## tetragonal ordered GaP0.8As0.2 (I-4)
PET-OMat-S+D3(BJ) (machine-learned potential) results
elastic constant C44: 62.22 GPa
VRH Poisson's ratio: 0.244
empirical-model Hv: 7.260 GPa
longitudinal wave velocity of the polycrystalline aggregate: 5.685 km/s
polycrystalline transverse sound velocity: 3.307 km/s
θD from the mean sound velocity: 398.0 K

## rhombohedral ScZnInO4 (R3m)
MACE-MPA-0 (machine-learned potential) results
elastic constant C44: 48.34 GPa

## rhombohedral Ga7As4Sb3 (R3)
PET-OMAD-S (machine-learned potential) results
elastic constant C44: 29.95 GPa
VRH Poisson's ratio: 0.245
empirical-model Hv: 5.149 GPa
longitudinal wave velocity of the polycrystalline aggregate: 4.298 km/s
polycrystalline transverse sound velocity: 2.498 km/s
θD from the mean sound velocity: 282.1 K

## Y2Al5InN8 (R-3m)
PET-OMAD-S+D3(BJ) (machine-learned potential) results
elastic constant C44: 128.0 GPa
largest normal-mode wavenumber at the simulation cell's Brillouin-zone center: 727.9 cm^-1
VRH Poisson's ratio: 0.222
longitudinal wave velocity of the polycrystalline aggregate: 8.546 km/s
polycrystalline transverse sound velocity: 5.106 km/s
θD from the mean sound velocity: 779.6 K

## trigonal CoNiCu (P3m1)
PET-OMat-S (machine-learned potential) results
elastic constant C44: 62.55 GPa

## Mg2Zn3CdSSe5 (P3m1)
PET-OMAD-S (machine-learned potential) results
elastic constant C44: 13.65 GPa
largest normal-mode wavenumber at the simulation cell's Brillouin-zone center: 323.6 cm^-1
mixing energy relative to Mg2Zn4SSe5 and Mg2Cd4SSe5 in the P3m1 structure: 12.91 meV per atom

## rhombohedral Fe4CoNi2 (R-3m)
PET-OMat-S (machine-learned potential) results
elastic constant C44: 43.16 GPa

## tetragonal Hf2Si2SeS (P4mm)
PBEsol results
remark: doubtful
elastic constant C44: 98.96 GPa
VRH Poisson's ratio: 0.224
longitudinal wave velocity of the polycrystalline aggregate: 5.362 km/s
polycrystalline transverse sound velocity: 3.200 km/s
θD from the mean sound velocity: 410.5 K

## Ni2Au2In3Sn3 (P3m1)
MACE-MPA-0 (machine-learned potential) results
elastic constant C44: 28.02 GPa
VRH Poisson's ratio: 0.345

## cooperite (platinous sulfide)
PET-OMat-S (machine-learned potential) results
elastic constant C44: 31.94 GPa
VRH Poisson's ratio: 0.363
longitudinal wave velocity of the polycrystalline aggregate: 3.990 km/s
polycrystalline transverse sound velocity: 1.852 km/s
θD from the mean sound velocity: 232.6 K

## tetragonal ordered InP0.8As0.2 (I-4m2)
MACE-MPA-0 (machine-learned potential) results
elastic constant C44: 36.79 GPa
VRH Poisson's ratio: 0.320
empirical-model Hv: 4.067 GPa
longitudinal wave velocity of the polycrystalline aggregate: 4.644 km/s
polycrystalline transverse sound velocity: 2.391 km/s
θD from the mean sound velocity: 264.9 K

## YLuSe2F2 (R-3m)
PET-MAD-S 1.6 (machine-learned potential) results
elastic constant C44: 20.29 GPa
VRH Poisson's ratio: 0.295
longitudinal wave velocity of the polycrystalline aggregate: 4.388 km/s
polycrystalline transverse sound velocity: 2.366 km/s
θD from the mean sound velocity: 287.4 K